Computed values

Within PET-OMat-S+D3(BJ) (machine-learned potential), Cd₃MgS₂Te₂ in Pmm2 (+1.6% (100) biaxial strain, out-of-plane dimension fixed) is found to have an E(ε) − E(0) of 4.769 meV atom⁻¹ and a mean in-plane stress (negative in compression) of 1.593 GPa. CoIr2Pd2 in I4/mmm was studied in r²SCAN, where its calculated band gap E_g equals 0.0 eV. Within r²SCAN, MnIr₂Al₄ in R-3m is found to have a lowest optical-branch frequency at the BZ center (negative for an imaginary mode) of 88.63 1/cm. Mg₅BeNiSe₈ in Immm was studied in GGA-PBEsol, where its lowest optical-branch frequency at the BZ center (negative for an imaginary mode) equals -171.7 1/cm. NaIn₃As₂S₂ in P-4m2 was studied in BEEF-vdW (remark: doubtful: the result may have an error that comes from the set-up or the analysis), where its C44 equals 19.67 GPa. Within r²SCAN, Ba₄Ge₃O₁₀ in I4/mmm is found to have an average electron effective mass of 0.30 m_e. An isolated sheet of BiOCl was studied in r²SCAN, where its length of lattice vector a equals 3.868 Å, its average nearest-neighbor distance equals 2.566 Å and its distance between the outermost atomic planes equals 5.327 Å. Within r²SCAN, Pb₄HgS₄Te in I4/m is found to have an average DOS within approximately ±0.2 eV of the Fermi level of 0.132 states/eV per atom. Cu₂C₂N₂SeS in Pm was studied in GGA-PBEsol, where its calculated smallest direct gap equals 2.056 eV. Within MGGAC, Ti6IrBi in Pm-3 (at 1.5 GPa) is found to have an average DOS within approximately ±0.2 eV of the Fermi level of 0.947 states/eV per atom. MgIn₂Te₄ in Ama2 was studied in MACE-MPA-0 (machine-learned potential), where its formation energy per atom equals -0.5 eV/atom. Within r²SCAN, CaTiF₆ in Fm-3m (+2% (001) biaxial strain, out-of-plane dimension fixed) is found to have an E(ε) − E(0) of 5.915 meV atom⁻¹ and a mean in-plane stress (negative in compression) of 3.099 GPa. Al3B3N3SbP2 in P31m (-0.75% biaxial strain in the (0001) plane) was studied in DD-r²SCANH, where its calculated smallest direct gap equals 1.485 eV and its median optical transition energy E_med equals 6.571 eV. Within rVV10, C₆F₆ in P2₁/c is found to have a harmonic average of the effective mass of holes over crystal directions of 3.838 m_e. HfSTe in P2₁/m was studied in r²SCAN+rVV10, where its formation energy per atom equals -1.4 eV/atom. Ga₈Se₅S₃ in P3m1 (+2% (0001) biaxial strain, out-of-plane dimension fixed) was studied in r²SCAN+D3(BJ), where its average nearest-neighbor distance equals 2.425 Å, its shortest S–neighbor distance in the first coordination shell equals 2.385 Å and its longest S bond length in the first coordination shell equals 2.386 Å.